Within DFT-PBEsol, Pb4Cd2Se3STe2 (Cm) is found to have a computed band gap of 0.23 eV.
Within SCAN, rhombohedral Ba$_2$GaAl (No. 160) (biaxially strained by +4.5% in the (0001) plane) is found to have a computed band gap of 0.00 eV.
Ca2Mg4SSe5 (P-1) was studied in evGW@r²SCAN, where its computed band gap equals 4.37 eV.
Mo2O3 (R-3c) (+1.5% uniaxial strain along [11-20], other dimensions held) was studied in HSE12s, where its computed band gap equals 0.00 eV.